Within r2SCAN0, a P dopant on an O site in ScOF in Pnma, no. 62 (site fraction 1/16) is found to have a calculated highest occupied to lowest unoccupied eigenvalue gap of 2.887 eV, a total spin moment m$_s$ of the cell of 1 μ_B and a highest spin magnetic moment among all atomic sites of 0.504 μ_B.
A neutral Sb antisite on the Te site (site 2 of 3) in SbGaTe$_3$ in P-1, no. 2 (30-atom supercell) was studied in rVV10, where its density of states within about 0.4 eV of the Fermi energy equals 0.321 states/eV per atom.
SnGeBi2Se5 in Cm was studied in PET-OMAD-S (machine-learned potential), where its heat of formation equals -0.3 eV atom⁻¹.
Within HSE06, the (100) surface of BeZn2Te3 in Imm2 (6.3 Å film) is found to have a calculated minimum direct energy gap of 2.657 eV.
Within TASK, a slab model of the (100) surface of Fr$_2$SnI$_4$ (approximately 9 Å thick, indexed in the ordered unit cell, with Br on the outermost I sites) is found to have an ionization potential of 4.6 eV.
Within MS0, the Pd$_6$Ge$_2$Sb (10-10) surface in P-62m, no. 189 (18.5-Å-thick slab) is found to have a workfunction of 4.6 eV.
CdZnS2 in Pmc21 was studied in r2SCAN, where its heat of formation equals -0.9 eV atom⁻¹.
Within HSE06, a Ca dopant on an In site in PdIn in Pm-3m, no. 221 (site fraction 1/16) is found to have a density of states within about 0.4 eV of the Fermi energy of 0.287 states/eV per atom.